bare (111)-oriented iridium surface, surface Ir atom (bonded to 9 Ir, and to C of the adsorbate; 0.2 Å above the adsorbate-free surface's top heavy atom) beside reacted COS (split into CO (on Ir) and S (on Ir)), coverage 0.98 × 10¹⁴ cm⁻²
functional: RPBE ΔSCF on r2SCAN+rVV10 geometries
remark: its lab check passed, but had no case like this; other products may be lower
core-level Ir 4f7/2 binding energy (from the Fermi level, calibrated to one measured line): 61.02 eV
core-level Ir 4f7/2 binding-energy shift (relative to the substrate's own line): 0.21 eV